{"compound": "Cu2SnCl6", "space_group": "R-3", "method": "r2SCAN+D3(BJ)", "softest optical mode frequency at q = 0 (negative if unstable) [cm^-1]": 53.75}